Formula  Space group  Functional  ρ [g cm⁻³]  Decomposition energy (negative if stable) [meV atom⁻¹]  Atomisation energy per atom [eV atom⁻¹]
Ni8SiSe15  Cm  DFT (r2SCAN)  6.36  73  3.62